Relaxed structures from a DFT study of these cases:
- MoCl5 adsorbed on a full inhibitor layer of pinacolborane (bound by HBpin + H* → BC6H12O2* + H2; 2.7 per nm²) on amorphous Al2O3 with 7.2 OH per nm²
- the reaction MoCl5 → MoCl4* + Cl* at a full inhibitor layer of pinacolborane (bound by HBpin + H* → BC6H12O2* + H2; 2.7 per nm²) on amorphous Al2O3 with 7.2 OH per nm²
- the reaction O-H* + MoCl5 → O-MoCl4* + HCl at a full inhibitor layer of pinacolborane (bound by HBpin + H* → BC6H12O2* + H2; 2.7 per nm²) on amorphous Al2O3 with 7.2 OH per nm²
- the reaction O-[C6H12BO2]* + MoCl5 → O-MoCl4* + [C6H12BO2]Cl at a full inhibitor layer of pinacolborane (bound by HBpin + H* → BC6H12O2* + H2; 2.7 per nm²) on amorphous Al2O3 with 7.2 OH per nm²
- MoCl5 adsorbed on a full inhibitor layer of pinacolborane (bound by HBpin + H* → BC6H12O2* + H2; 2.7 per nm²), less one molecule per cell, on amorphous Al2O3 with 7.2 OH per nm²
- the reaction MoCl5 → MoCl4* + Cl* at a full inhibitor layer of pinacolborane (bound by HBpin + H* → BC6H12O2* + H2; 2.7 per nm²), less one molecule per cell, on amorphous Al2O3 with 7.2 OH per nm²
- the reaction O-[C6H12BO2]* + MoCl5 → O-MoCl4* + [C6H12BO2]Cl at a full inhibitor layer of pinacolborane (bound by HBpin + H* → BC6H12O2* + H2; 2.7 per nm²), less one molecule per cell, on amorphous Al2O3 with 7.2 OH per nm²
- the reaction O-H* + MoCl5 → O-MoCl4* + HCl at a full inhibitor layer of pinacolborane (bound by HBpin + H* → BC6H12O2* + H2; 2.7 per nm²), less one molecule per cell, on amorphous Al2O3 with 7.2 OH per nm²

They can include metastable forms and reference structures, such as a clean host or a free molecule. Learned potentials proposed many of the starting structures, and made any amorphous part.

A slab (Al36B3C18Cl5H47MoO67, net moment 1 μB), relaxed in r2SCAN+rVV10 with the first 52 atoms held:
177
Lattice="10.3634 0 0 -0.0736 10.699 0 0 0 32.5" pbc="T T F"
H 0.559 4.656 6
H 9.607 0.713 6.199
H 5.632 10.403 6.731
O 0.467 5.129 6.829
O 9.748 10.666 6.761
H 9.216 6.821 7.071
O 5.081 10.394 7.52
H 5.85 3.325 7.611
H 1.074 0.032 7.696
O 8.667 6.339 7.703
O 9.895 2.857 7.856
O 7.309 9.059 7.923
O 7.394 1.112 8.008
O 5.21 2.731 8.013
O 2.407 3.369 8.13
Al 9.449 4.684 8.081
Al 1.776 5.05 8.104
O 2.843 6.349 8.106
Al 8.641 10.293 8.097
O 1.708 0.529 8.281
Al 1.059 2.227 8.485
Al 5.694 1.061 8.626
O 7.882 4.029 8.639
O 9.609 8.793 8.656
Al 8.473 2.212 8.85
Al 5.698 9.097 8.78
Al 8.071 7.672 8.858
O 3.776 9.044 9.201
Al 3.864 3.176 9.336
O 0.419 4.942 9.326
O 9.387 0.712 9.424
Al 3.141 7.388 9.432
O 4.031 1.361 9.509
O 6.329 7.542 9.528
Al 2.936 10.63 9.5
O 5.972 10.427 9.972
Al 6.879 4.149 10.114
O 0.801 2.328 10.245
O 5.134 4.168 10.174
Al 10.305 8.272 10.16
O 1.593 7.613 10.329
O 9.011 7.104 10.36
O 7.605 2.534 10.503
O 2.728 4.054 10.619
Al 0.226 0.58 10.739
O 4.096 6.629 10.674
Al 0.954 4.024 10.781
O 1.936 10.629 10.955
O 7.274 5.504 11.122
Al 5.875 6.843 11.183
O 9.971 9.604 11.252
Al 4.009 4.947 11.604
Al 5.879 10.122 11.644
Al 8.895 5.923 11.708
O 10.065 4.542 11.958
Al 8.013 1.811 12.088
Al 1.995 7.278 12.081
O 9.734 1.309 12.212
O 6.368 8.449 12.192
O 4.382 10.545 12.509
O 6.88 0.552 12.576
O 2.474 5.651 12.563
O 5.235 5.973 12.619
O 0.285 7.429 12.67
Al 2.545 10.393 12.684
O 4.492 3.599 12.785
Al 10.097 9.131 12.899
O 2.745 8.534 13.073
O 7.623 3.116 13.176
O 2.296 1.429 13.308
O 8.623 5.913 13.516
O 0.887 10.225 13.536
Al 0.37 1.21 13.733
Al 3.509 2.543 13.771
Al 6.015 3.348 13.777
Al 9.686 4.326 13.836
Al 7.077 8.501 13.87
O 8.827 8.595 13.952
Al 5.364 0.222 14.056
Al 2.25 5.398 14.294
Al 5.143 6.151 14.323
O 0.205 2.868 14.395
O 5.068 1.917 14.459
O 0.548 5.5 14.547
Al 9.966 7.038 14.453
H 1.617 3.332 14.829
O 2.576 3.708 14.772
O 6.501 7.144 14.807
O 6.639 9.98 14.78
O 6.036 4.717 14.912
O 3.498 6.548 14.871
Al 2.853 8.344 14.945
O 3.921 9.952 14.923
O 9.417 0.823 14.968
Al 7.65 5.622 15.108
O 1.017 8.009 15.212
O 8.633 4.136 15.37
Al 8.036 10.62 15.705
Al 9.219 2.494 15.784
O 8.862 6.75 15.941
H 4.035 10.081 15.88
H 0.874 8.007 16.185
H 8.571 7.604 16.333
O 7.594 1.553 16.378
H 2.965 1.649 16.746
H 4.273 3.552 16.686
O 3.15 8.473 16.714
O 8.414 9.364 16.844
O 5.464 0.827 17.14
B 6.508 1.727 17.188
O 10.176 2.513 17.235
H 0.108 5.546 17.398
H 2.871 0.028 17.467
H 9.136 9.5 17.463
H 1.859 5.367 17.599
C 3.108 1.076 17.663
C 4.165 3.714 17.758
B 2.565 7.942 17.775
O 1.167 7.887 17.929
H 3.106 3.669 18.01
H 4.542 4.712 17.992
O 6.327 2.753 18.062
C 0.916 5.517 18.13
C 4.523 1.197 18.19
H 2.399 1.451 18.402
B 10.044 2.198 18.515
C 4.953 2.676 18.536
H 0.759 4.659 18.781
O 3.217 7.351 18.839
C 0.936 6.82 18.909
H 9.166 6.957 18.882
H 4.469 9.898 18.944
O 8.921 1.62 19.097
C 4.741 0.204 19.322
O 0.692 2.397 19.457
C 9.978 7.031 19.609
H 0.11 10.325 19.571
H 5.772 0.242 19.678
C 2.202 6.983 19.81
H 2.666 4.863 19.863
H 8.788 9.87 19.871
C 4.933 2.991 20.017
Cl 6.21 7.73 20.007
H 9.926 7.998 20.1
H 4.07 0.4 20.161
H 5.29 4.01 20.176
H 1.795 9.055 20.28
C 9.639 10.426 20.271
C 9.3 1.18 20.417
H 3.913 2.921 20.401
H 9.828 6.253 20.361
C 2.651 5.727 20.522
H 5.567 2.311 20.582
H 9.243 3.881 20.705
C 0.132 2.122 20.76
C 2.089 8.14 20.794
H 3.658 5.878 20.912
H 7.341 0.604 21.065
H 1.663 0.641 21.158
H 9.928 9.981 21.225
H 7.708 2.309 21.349
C 10.022 3.447 21.336
H 3.061 8.312 21.26
C 8.123 1.303 21.36
H 0.5 4.137 21.368
H 2 5.517 21.372
C 1.201 1.504 21.639
H 1.363 7.93 21.582
H 1.982 2.24 21.844
Cl 7.344 5.502 22.189
Mo 6.399 7.606 22.187
H 9.628 3.335 22.347
H 8.419 1.051 22.381
H 0.78 1.186 22.595
Cl 5.457 9.674 22.594
Cl 8.308 8.376 23.099
Cl 4.745 6.737 23.448

A slab (Al36B3C18Cl5H47MoO67, net moment 1 μB), relaxed in r2SCAN+rVV10 with the first 52 atoms held:
177
Lattice="10.3634 0 0 -0.0736 10.699 0 0 0 32.5" pbc="T T F"
H 0.559 4.656 6
H 9.607 0.713 6.199
H 5.632 10.403 6.731
O 0.467 5.129 6.829
O 9.748 10.666 6.761
H 9.216 6.821 7.071
O 5.081 10.394 7.52
H 5.85 3.325 7.611
H 1.074 0.032 7.696
O 8.667 6.339 7.703
O 9.895 2.857 7.856
O 7.309 9.059 7.923
O 7.394 1.112 8.008
O 5.21 2.731 8.013
O 2.407 3.369 8.13
Al 9.449 4.684 8.081
Al 1.776 5.05 8.104
O 2.843 6.349 8.106
Al 8.641 10.293 8.097
O 1.708 0.529 8.281
Al 1.059 2.227 8.485
Al 5.694 1.061 8.626
O 7.882 4.029 8.639
O 9.609 8.793 8.656
Al 8.473 2.212 8.85
Al 5.698 9.097 8.78
Al 8.071 7.672 8.858
O 3.776 9.044 9.201
Al 3.864 3.176 9.336
O 0.419 4.942 9.326
O 9.387 0.712 9.424
Al 3.141 7.388 9.432
O 4.031 1.361 9.509
O 6.329 7.542 9.528
Al 2.936 10.63 9.5
O 5.972 10.427 9.972
Al 6.879 4.149 10.114
O 0.801 2.328 10.245
O 5.134 4.168 10.174
Al 10.305 8.272 10.16
O 1.593 7.613 10.329
O 9.011 7.104 10.36
O 7.605 2.534 10.503
O 2.728 4.054 10.619
Al 0.226 0.58 10.739
O 4.096 6.629 10.674
Al 0.954 4.024 10.781
O 1.936 10.629 10.955
O 7.274 5.504 11.122
Al 5.875 6.843 11.183
O 9.971 9.604 11.252
Al 4.009 4.947 11.604
Al 5.894 10.127 11.647
Al 8.892 5.928 11.703
O 10.05 4.533 11.954
Al 8.031 1.813 12.08
Al 1.989 7.268 12.088
O 9.76 1.331 12.217
O 6.373 8.441 12.182
O 4.392 10.527 12.517
O 6.918 0.55 12.557
O 2.468 5.645 12.563
O 5.234 5.968 12.619
O 4.515 3.566 12.747
O 0.265 7.422 12.669
Al 2.549 10.384 12.688
Al 10.084 9.121 12.897
O 2.732 8.531 13.077
O 7.661 3.121 13.183
O 2.304 1.413 13.328
O 8.605 5.913 13.515
O 0.875 10.209 13.543
Al 0.4 1.19 13.723
Al 6.019 3.331 13.749
Al 3.494 2.583 13.803
Al 9.646 4.333 13.812
Al 7.059 8.48 13.859
O 8.812 8.617 13.97
Al 5.32 0.211 14.079
Al 2.255 5.345 14.308
Al 5.124 6.128 14.326
O 0.283 2.888 14.397
O 5.077 1.912 14.455
O 0.531 5.482 14.521
Al 9.974 7.029 14.46
H 1.229 3.238 14.69
O 2.618 3.723 14.779
O 6.486 7.129 14.806
O 6.615 9.965 14.754
O 9.389 0.895 14.931
O 6.045 4.698 14.899
O 3.487 6.549 14.866
O 3.885 9.95 14.938
Al 2.849 8.32 14.956
Al 7.635 5.621 15.103
O 1.012 8.001 15.221
O 8.633 4.112 15.365
Al 8.046 10.584 15.633
Al 9.116 2.472 15.851
O 8.856 6.736 15.936
H 3.998 10.072 15.896
H 0.866 8.01 16.197
H 8.592 7.589 16.35
O 7.549 1.48 16.385
H 4.483 3.49 16.717
O 3.173 8.451 16.732
H 2.914 1.722 16.801
O 8.471 9.374 16.795
O 5.375 0.79 17.108
B 6.476 1.61 17.221
H 0.169 5.505 17.174
O 10.046 2.493 17.306
H 1.917 5.337 17.414
H 2.711 0.099 17.504
H 8.905 9.676 17.599
C 3.036 1.122 17.704
C 4.326 3.664 17.781
B 2.591 7.863 17.766
C 0.955 5.439 17.924
O 1.189 7.821 17.902
H 3.253 3.712 17.953
H 4.764 4.63 18.044
C 4.47 1.135 18.203
O 6.382 2.543 18.212
H 2.375 1.544 18.465
H 0.779 4.546 18.518
B 9.87 2.13 18.569
C 4.975 2.567 18.606
H 9.172 6.829 18.68
C 0.937 6.69 18.787
O 3.219 7.194 18.801
H 4.39 9.791 18.843
O 9.141 1.017 18.987
C 4.67 0.074 19.273
C 9.95 6.843 19.445
H 5.697 0.069 19.638
H 2.702 4.681 19.641
O 0.048 2.815 19.655
C 2.178 6.777 19.726
H 9.866 7.767 20.014
H 10.239 9.701 19.981
H 3.994 0.231 20.118
H 1.097 0.329 20.128
C 4.887 2.857 20.088
H 9.77 6 20.116
H 7.841 3.144 20.249
H 5.267 3.86 20.289
H 1.856 8.827 20.328
C 9.381 0.865 20.408
H 3.847 2.817 20.42
C 2.557 5.467 20.374
Cl 6.509 7.211 20.431
C 0.109 10.602 20.547
H 5.465 2.143 20.673
H 7.863 10.001 20.659
C 9.757 2.315 20.843
C 2.074 7.864 20.785
H 7.275 0.927 20.874
H 3.481 5.591 20.942
C 8.142 0.297 21.062
C 8.534 3.191 21.091
H 1.768 5.149 21.061
H 8.863 4.225 21.207
H 3.034 7.94 21.297
H 1.304 7.638 21.526
H 0.294 10.323 21.586
H 1.308 1.924 21.781
C 0.353 2.393 22.014
H 8.007 2.897 22.001
H 8.283 0.21 22.143
H 0.538 3.438 22.269
Cl 5.288 9.236 22.567
Mo 6.603 7.43 22.718
Cl 8.819 7.574 22.72
H 10.29 1.904 22.893
Cl 5.633 5.416 22.906
Cl 6.515 7.613 25.02

A slab (Al36B3C18Cl5H47MoO67, net moment 1 μB), relaxed in r2SCAN+rVV10 with the first 52 atoms held:
177
Lattice="10.3634 0 0 -0.0736 10.699 0 0 0 32.5" pbc="T T F"
H 0.559 4.656 6
H 9.607 0.713 6.199
H 5.632 10.403 6.731
O 0.467 5.129 6.829
O 9.748 10.666 6.761
H 9.216 6.821 7.071
O 5.081 10.394 7.52
H 5.85 3.325 7.611
H 1.074 0.032 7.696
O 8.667 6.339 7.703
O 9.895 2.857 7.856
O 7.309 9.059 7.923
O 7.394 1.112 8.008
O 5.21 2.731 8.013
O 2.407 3.369 8.13
Al 9.449 4.684 8.081
Al 1.776 5.05 8.104
O 2.843 6.349 8.106
Al 8.641 10.293 8.097
O 1.708 0.529 8.281
Al 1.059 2.227 8.485
Al 5.694 1.061 8.626
O 7.882 4.029 8.639
O 9.609 8.793 8.656
Al 8.473 2.212 8.85
Al 5.698 9.097 8.78
Al 8.071 7.672 8.858
O 3.776 9.044 9.201
Al 3.864 3.176 9.336
O 0.419 4.942 9.326
O 9.387 0.712 9.424
Al 3.141 7.388 9.432
O 4.031 1.361 9.509
O 6.329 7.542 9.528
Al 2.936 10.63 9.5
O 5.972 10.427 9.972
Al 6.879 4.149 10.114
O 0.801 2.328 10.245
O 5.134 4.168 10.174
Al 10.305 8.272 10.16
O 1.593 7.613 10.329
O 9.011 7.104 10.36
O 7.605 2.534 10.503
O 2.728 4.054 10.619
Al 0.226 0.58 10.739
O 4.096 6.629 10.674
Al 0.954 4.024 10.781
O 1.936 10.629 10.955
O 7.274 5.504 11.122
Al 5.875 6.843 11.183
O 9.971 9.604 11.252
Al 4.009 4.947 11.604
Al 5.88 10.121 11.644
Al 8.895 5.924 11.709
O 10.065 4.543 11.958
Al 8.013 1.811 12.088
Al 1.995 7.278 12.081
O 9.735 1.309 12.212
O 6.368 8.448 12.193
O 4.383 10.544 12.508
O 6.881 0.552 12.576
O 2.475 5.652 12.563
O 5.234 5.973 12.619
O 0.285 7.428 12.67
Al 2.546 10.392 12.684
O 4.493 3.598 12.784
Al 10.097 9.131 12.899
O 2.746 8.533 13.073
O 7.623 3.116 13.176
O 2.297 1.428 13.307
O 8.622 5.913 13.517
O 0.889 10.224 13.534
Al 0.373 1.209 13.733
Al 3.51 2.543 13.77
Al 6.016 3.348 13.776
Al 9.686 4.327 13.836
Al 7.077 8.499 13.871
O 8.827 8.595 13.953
Al 5.365 0.222 14.055
Al 2.25 5.399 14.295
Al 5.142 6.151 14.324
O 0.206 2.869 14.394
O 5.069 1.917 14.46
O 0.548 5.5 14.547
Al 9.964 7.038 14.454
H 1.616 3.332 14.824
O 2.575 3.708 14.769
O 6.499 7.143 14.809
O 6.64 9.979 14.78
O 6.035 4.716 14.912
O 3.496 6.549 14.872
Al 2.852 8.345 14.945
O 3.922 9.954 14.923
O 9.426 0.82 14.969
Al 7.648 5.618 15.114
O 1.015 8.01 15.212
O 8.633 4.135 15.369
Al 8.04 10.619 15.701
Al 9.221 2.494 15.782
O 8.861 6.75 15.942
H 4.031 10.084 15.88
H 0.871 8.014 16.185
H 8.57 7.604 16.335
O 7.596 1.556 16.359
H 4.225 3.583 16.672
O 3.145 8.481 16.714
H 2.973 1.658 16.751
O 8.418 9.367 16.845
O 5.475 0.84 17.156
B 6.508 1.752 17.161
O 10.165 2.518 17.24
H 0.096 5.566 17.412
H 2.896 0.047 17.494
H 9.147 9.501 17.456
H 1.847 5.385 17.602
C 3.123 1.099 17.676
C 4.144 3.75 17.744
B 2.562 7.954 17.778
O 1.164 7.904 17.937
O 6.323 2.814 17.987
H 3.092 3.691 18.024
H 4.511 4.756 17.963
C 0.907 5.536 18.14
C 4.538 1.239 18.198
H 2.411 1.477 18.41
B 10.037 2.217 18.523
C 4.966 2.73 18.507
H 0.753 4.677 18.79
O 3.216 7.362 18.839
C 0.934 6.838 18.919
H 9.163 6.982 18.904
H 4.477 9.96 19.002
O 8.915 1.646 19.118
C 4.759 0.273 19.354
O 0.692 2.419 19.458
C 9.98 7.052 19.626
H 0.119 10.354 19.562
H 5.794 0.312 19.698
C 2.204 6.999 19.815
H 2.655 4.876 19.874
H 8.802 9.891 19.876
C 4.997 3.066 19.984
Cl 6.194 7.746 20.031
H 5.353 4.09 20.114
H 9.933 8.016 20.121
H 4.097 0.495 20.193
H 1.805 9.073 20.283
C 9.655 10.447 20.271
C 9.312 1.199 20.432
H 3.993 2.996 20.407
H 9.832 6.271 20.375
H 5.658 2.4 20.534
C 2.652 5.743 20.528
H 9.255 3.903 20.732
C 0.145 2.142 20.765
C 2.099 8.157 20.797
H 3.663 5.89 20.908
H 7.364 0.61 21.106
H 1.683 0.663 21.144
H 9.955 9.998 21.219
H 3.073 8.326 21.259
C 8.149 1.31 21.392
H 7.731 2.315 21.399
C 10.04 3.466 21.351
H 0.518 4.156 21.377
H 2.007 5.541 21.384
C 1.225 1.524 21.632
H 1.376 7.951 21.589
H 2.006 2.262 21.829
Cl 7.379 5.543 22.222
Mo 6.41 7.637 22.209
H 8.462 1.051 22.407
H 9.658 3.349 22.366
H 0.815 1.204 22.592
Cl 5.446 9.695 22.615
Cl 8.315 8.432 23.103
Cl 4.769 6.753 23.476

A slab (Al36B3C18H47O67), relaxed in r2SCAN+rVV10 with the first 52 atoms held:
171
Lattice="10.3634 0 0 -0.0736 10.699 0 0 0 30" pbc="T T F"
H 0.559 4.656 6
H 9.607 0.713 6.199
H 5.632 10.403 6.731
O 0.467 5.129 6.829
O 9.748 10.666 6.761
H 9.216 6.821 7.071
O 5.081 10.394 7.52
H 5.85 3.325 7.611
H 1.074 0.032 7.696
O 8.667 6.339 7.703
O 9.895 2.857 7.856
O 7.309 9.059 7.923
O 7.394 1.112 8.008
O 5.21 2.731 8.013
O 2.407 3.369 8.13
Al 9.449 4.684 8.081
Al 1.776 5.05 8.104
O 2.843 6.349 8.106
Al 8.641 10.293 8.097
O 1.708 0.529 8.281
Al 1.059 2.227 8.485
Al 5.694 1.061 8.626
O 7.882 4.029 8.639
O 9.609 8.793 8.656
Al 8.473 2.212 8.85
Al 5.698 9.097 8.78
Al 8.071 7.672 8.858
O 3.776 9.044 9.201
Al 3.864 3.176 9.336
O 0.419 4.942 9.326
O 9.387 0.712 9.424
Al 3.141 7.388 9.432
O 4.031 1.361 9.509
O 6.329 7.542 9.528
Al 2.936 10.63 9.5
O 5.972 10.427 9.972
Al 6.879 4.149 10.114
O 0.801 2.328 10.245
O 5.134 4.168 10.174
Al 10.305 8.272 10.16
O 1.593 7.613 10.329
O 9.011 7.104 10.36
O 7.605 2.534 10.503
O 2.728 4.054 10.619
Al 0.226 0.58 10.739
O 4.096 6.629 10.674
Al 0.954 4.024 10.781
O 1.936 10.629 10.955
O 7.274 5.504 11.122
Al 5.875 6.843 11.183
O 9.971 9.604 11.252
Al 4.009 4.947 11.604
Al 5.894 10.126 11.647
Al 8.891 5.928 11.703
O 10.052 4.537 11.955
Al 8.03 1.812 12.08
Al 1.99 7.269 12.09
O 9.76 1.331 12.215
O 6.375 8.44 12.182
O 4.392 10.524 12.518
O 6.919 0.547 12.556
O 2.469 5.645 12.565
O 5.234 5.968 12.619
O 4.514 3.567 12.746
O 0.268 7.425 12.676
Al 2.55 10.382 12.688
Al 10.084 9.123 12.897
O 2.732 8.53 13.082
O 7.656 3.119 13.18
O 2.305 1.413 13.326
O 8.609 5.918 13.514
O 0.876 10.21 13.542
Al 0.404 1.193 13.718
Al 6.018 3.332 13.748
Al 3.494 2.583 13.802
Al 9.655 4.343 13.813
Al 7.06 8.482 13.859
O 8.813 8.622 13.973
Al 5.321 0.21 14.08
Al 2.258 5.345 14.309
Al 5.124 6.129 14.326
O 0.286 2.893 14.386
O 5.076 1.912 14.453
O 0.536 5.488 14.528
Al 9.976 7.034 14.468
H 1.232 3.239 14.686
O 2.62 3.723 14.779
O 6.487 7.13 14.804
O 6.617 9.966 14.755
O 9.395 0.897 14.923
O 6.045 4.699 14.898
O 3.488 6.549 14.869
O 3.887 9.947 14.943
Al 2.848 8.32 14.965
Al 7.635 5.622 15.099
O 1.008 8.008 15.236
O 8.636 4.115 15.356
Al 8.054 10.585 15.625
Al 9.121 2.476 15.839
O 8.854 6.737 15.937
H 4.001 10.071 15.901
H 0.858 8.037 16.208
O 7.558 1.484 16.374
H 8.592 7.587 16.356
H 4.487 3.513 16.717
O 3.162 8.448 16.738
H 2.93 1.742 16.781
O 8.484 9.382 16.793
O 5.384 0.8 17.097
B 6.485 1.617 17.208
O 10.066 2.511 17.284
H 0.091 5.569 17.297
H 2.714 0.122 17.49
H 1.838 5.338 17.463
H 8.911 9.704 17.593
C 3.045 1.144 17.686
C 4.337 3.682 17.783
B 2.6 7.856 17.783
H 3.264 3.732 17.96
H 4.777 4.646 18.046
C 0.904 5.474 18.015
O 1.206 7.847 17.975
C 4.478 1.15 18.19
O 6.394 2.555 18.195
H 2.385 1.573 18.444
B 9.91 2.105 18.536
C 4.989 2.578 18.597
H 0.723 4.586 18.613
O 3.257 7.158 18.782
H 4.384 9.806 18.822
O 9.203 0.967 18.924
C 0.964 6.723 18.878
H 9.204 6.981 18.892
C 4.67 0.085 19.258
H 5.697 0.076 19.622
O 0.087 2.763 19.638
C 10.019 6.906 19.614
H 2.698 4.662 19.662
C 2.25 6.776 19.758
H 0.047 9.676 19.798
H 1.206 0.337 20.044
H 3.995 0.243 20.102
C 4.916 2.854 20.083
H 7.873 2.998 20.24
H 9.831 6.029 20.238
H 10.01 7.79 20.248
C 9.47 0.77 20.336
H 5.3 3.854 20.289
H 3.881 2.811 20.426
C 2.609 5.455 20.396
H 2.022 8.836 20.371
C 0.233 10.547 20.423
H 5.502 2.132 20.65
H 8.005 9.853 20.562
H 7.37 0.753 20.825
C 9.81 2.214 20.812
C 2.238 7.868 20.817
H 3.556 5.549 20.931
C 8.257 0.144 20.987
C 8.567 3.051 21.081
H 1.836 5.168 21.113
H 8.867 4.092 21.214
H 3.228 7.918 21.271
H 0.419 10.215 21.446
H 1.507 7.666 21.602
H 1.369 1.839 21.741
C 0.406 2.286 21.984
H 8.052 2.725 21.987
H 8.413 0.031 22.062
H 0.572 3.328 22.258
H -0.01 1.771 22.852

A slab (Al36B3C18H47O67), relaxed in r2SCAN+rVV10 with the first 52 atoms held:
171
Lattice="10.3634 0 0 -0.0736 10.699 0 0 0 30" pbc="T T F"
H 0.559 4.656 6
H 9.607 0.713 6.199
H 5.632 10.403 6.731
O 0.467 5.129 6.829
O 9.748 10.666 6.761
H 9.216 6.821 7.071
O 5.081 10.394 7.52
H 5.85 3.325 7.611
H 1.074 0.032 7.696
O 8.667 6.339 7.703
O 9.895 2.857 7.856
O 7.309 9.059 7.923
O 7.394 1.112 8.008
O 5.21 2.731 8.013
O 2.407 3.369 8.13
Al 9.449 4.684 8.081
Al 1.776 5.05 8.104
O 2.843 6.349 8.106
Al 8.641 10.293 8.097
O 1.708 0.529 8.281
Al 1.059 2.227 8.485
Al 5.694 1.061 8.626
O 7.882 4.029 8.639
O 9.609 8.793 8.656
Al 8.473 2.212 8.85
Al 5.698 9.097 8.78
Al 8.071 7.672 8.858
O 3.776 9.044 9.201
Al 3.864 3.176 9.336
O 0.419 4.942 9.326
O 9.387 0.712 9.424
Al 3.141 7.388 9.432
O 4.031 1.361 9.509
O 6.329 7.542 9.528
Al 2.936 10.63 9.5
O 5.972 10.427 9.972
Al 6.879 4.149 10.114
O 0.801 2.328 10.245
O 5.134 4.168 10.174
Al 10.305 8.272 10.16
O 1.593 7.613 10.329
O 9.011 7.104 10.36
O 7.605 2.534 10.503
O 2.728 4.054 10.619
Al 0.226 0.58 10.739
O 4.096 6.629 10.674
Al 0.954 4.024 10.781
O 1.936 10.629 10.955
O 7.274 5.504 11.122
Al 5.875 6.843 11.183
O 9.971 9.604 11.252
Al 4.009 4.947 11.604
Al 5.879 10.122 11.643
Al 8.895 5.922 11.709
O 10.066 4.541 11.96
Al 8.013 1.811 12.088
Al 1.996 7.278 12.08
O 9.735 1.31 12.213
O 6.367 8.448 12.191
O 4.381 10.546 12.506
O 6.881 0.552 12.576
O 2.474 5.651 12.561
O 5.235 5.972 12.618
O 0.287 7.429 12.672
Al 2.544 10.394 12.685
O 4.493 3.599 12.784
Al 10.097 9.132 12.899
O 2.745 8.534 13.072
O 7.625 3.116 13.179
O 2.293 1.43 13.306
O 8.625 5.911 13.518
O 0.886 10.226 13.539
Al 0.368 1.211 13.735
Al 3.509 2.544 13.768
Al 6.016 3.348 13.776
Al 9.686 4.325 13.839
Al 7.077 8.498 13.867
O 8.826 8.596 13.952
Al 5.36 0.222 14.054
Al 2.25 5.397 14.292
Al 5.144 6.149 14.323
O 0.206 2.868 14.406
O 5.067 1.917 14.457
O 0.549 5.499 14.55
Al 9.968 7.039 14.455
H 1.614 3.332 14.823
O 2.574 3.707 14.768
O 6.502 7.142 14.805
O 6.633 9.975 14.777
O 6.037 4.715 14.914
O 3.498 6.545 14.867
Al 2.857 8.342 14.941
O 3.912 9.96 14.918
O 9.411 0.828 14.968
Al 7.65 5.623 15.111
O 1.022 8.009 15.215
O 8.632 4.136 15.374
Al 8.03 10.618 15.697
Al 9.208 2.493 15.789
O 8.865 6.75 15.942
H 4.029 10.089 15.875
H 0.885 8.003 16.189
H 8.573 7.604 16.335
O 7.572 1.548 16.368
H 4.219 3.481 16.681
O 3.172 8.465 16.705
H 2.904 1.573 16.826
O 8.428 9.369 16.835
O 5.438 0.816 17.123
B 6.482 1.717 17.173
O 10.127 2.496 17.266
H 0.144 5.547 17.448
H 9.166 9.506 17.435
H 1.896 5.378 17.644
H 2.799 10.653 17.552
C 3.095 1.006 17.738
C 4.127 3.663 17.75
B 2.598 7.948 17.776
O 1.199 7.896 17.937
H 3.071 3.617 18.018
H 4.502 4.667 17.959
O 6.303 2.735 18.058
C 4.526 1.159 18.209
C 0.955 5.531 18.178
H 2.405 1.372 18.501
B 9.99 2.201 18.549
C 4.931 2.645 18.536
H 0.804 4.68 18.84
O 3.254 7.379 18.848
C 0.974 6.847 18.935
H 9.201 6.985 18.915
H 4.588 9.857 18.954
O 8.871 1.622 19.143
C 4.823 0.171 19.327
O 0.633 2.425 19.494
H 5.864 0.254 19.643
C 10.019 7.073 19.634
H 0.088 10.354 19.681
C 2.245 7.03 19.827
H 2.778 4.932 19.905
C 4.907 2.973 20.014
H 8.765 9.891 19.953
H 9.97 8.051 20.102
H 4.173 0.334 20.189
H 5.243 4 20.163
H 1.835 9.111 20.261
H 3.887 2.887 20.397
H 9.873 6.311 20.403
C 9.603 10.459 20.362
C 9.25 1.213 20.472
H 5.552 2.307 20.582
C 2.697 5.791 20.566
H 9.16 3.928 20.703
C 0.069 2.179 20.797
C 2.136 8.207 20.79
H 3.676 5.98 21.012
H 7.308 0.612 21.166
H 1.61 0.724 21.237
H 3.116 8.384 21.236
C 9.945 3.516 21.341
H 0.419 4.211 21.348
H 9.876 10.032 21.329
C 8.075 1.343 21.42
H 7.636 2.337 21.372
H 2.001 5.553 21.373
H 1.419 8.01 21.589
C 1.142 1.595 21.695
H 1.915 2.344 21.879
H 8.395 1.148 22.447
H 9.561 3.425 22.358
H 0.723 1.3 22.66
